Simulation summary

Formula	Symmetry	Theory	Cell volume per atom [Å³/atom]
FrCsAgInCl₆	F4̄3m, No. 216	r2SCAN	29.3
CoRh₃Fe₂Ga₂	Fmmm, No. 69	PBEsol	12.8